First-principles data

* La6Bi2SbSe3 (C2/m): r2SCAN+rVV10 ρλ product along the least favorable axis 27.9 ×10⁻¹⁶ Ω m²
* LaFePdSi₂ (I4̄m2): r2SCAN formation energy from the elements -0.7 eV per atom
* BiPaCl₂F₆ (Pmmn): r2SCAN+rVV10 energy above hull (E_hull) 61 meV/atom, cohesive energy 4.79 eV per atom, density 5.50 g cm⁻³, formation enthalpy with spin-orbit coupling -3.019 eV per atom
* Zr₅Fe₄Ir (P4/mmm): r2SCAN formation energy from the elements -0.2 eV per atom
* Ca5Sn2Bi (I4/mcm): r2SCAN elastic constant C11 79.8 GPa, elastic constant C12 18.9 GPa, elastic constant C13 20.4 GPa, elastic constant C33 50.3 GPa, elastic constant C44 28.1 GPa, elastic constant C66 33.8 GPa
* UPuRuPd (F4̄3m): r2SCAN magnetic moment 0.0 μB per atom
* Mg₂Cu₃Ga₂ (C2/m): r2SCAN bare Drude plasma energy 5.97 eV, minimum unscreened ħω_p over polarizations 4.52 eV, lowest bulk plasmon energy 13.98 eV, −ε1/ε2 at 633 nm 0.44, solar absorptivity of the opaque material 30 %, luminous transmittance of a 10 nm thick film 17 %
* Y₂Ir₂Al₃ (C2/m): r2SCAN Im ε_inter at ħω = 3 eV 12, Im ε_inter at ħω = 5 eV 7.5
* CuHfZrS₄ (Imma): r2SCAN nearest-neighbour Cu–S distance 2.27 Å, nearest-neighbour Hf–S distance 2.55 Å, nearest-neighbour Zr–S distance 2.58 Å
* AuBS₂ (C2/c): r2SCAN+rVV10 elastic constant C44 2.1 GPa, elastic constant C55 45.4 GPa, elastic constant C66 4.2 GPa, elastic constant C15 34.0 GPa, elastic constant C25 -2.0 GPa, elastic constant C35 -18.3 GPa
* ZrPtIn (P-62c): r2SCAN incompressibility 152 GPa
* CuAu₄Si (P4/mmm): r2SCAN N(EF) 0.38 per eV per atom